We ran PBE on a (11-20)-oriented surface of Si<sub>2</sub>CGe [P3m1] (6.9 Å thick film) (remark: doubtful: it includes the strain energy of another functional's geometry) and found that its surface energy is 0.17 J/m2.